Al2O3(0001) (α phase, clean surface), Cl atom (bonded to Al of the surface; one of 3 alike) of reacted PCl3 (split into P (on O) and 3 × Cl (on Al)), θ = 0.73 nm⁻² by r2SCAN ΔSCF on r2SCAN+rVV10 geometries (remark: its lab check passed, but had no case like this; other products may be lower) -> Cl 2p3/2 core-electron binding energy (CEBE) from the adsorbate-free substrate's vacuum level on a scale anchored to one measured line 203.39 eV
clean amorphous InGaZnO4, Cl atom (bonded to Si; Cl-Si 2.09 Å; one of 2 alike) of intact adsorbed SiCl4, θ = 0.86 nm⁻² by r2SCAN ΔSCF on r2SCAN+rVV10 geometries (remark: its lab check passed, but had no case like this; one small patch, and a learned potential made the glass; at best metastable, as a reacted form is lower) -> Cl 2p3/2 core-electron binding energy (CEBE) from the adsorbate-free substrate's vacuum level on a scale anchored to one measured line 205.16 eV